{"formula": "an O vacancy near the interface of Al2O3 on As-terminated GaAs(001)", "case": "2.5 Å into the amorphous Al2O3 from interface 1, the upper As-terminated (001) face of GaAs against Al2O3, at a site bonded to 3 Al", "xc": "TASK", "remark": "one site in one model; one charge is only metastable; a lower structure may be missing; the same calculation in HSE06 missed its lab check", "energy of the +2/+1 transition level relative to the valence-band edge of GaAs [eV]": -0.62, "energy of the +2/0 transition level relative to the valence-band edge of GaAs [eV]": -0.76}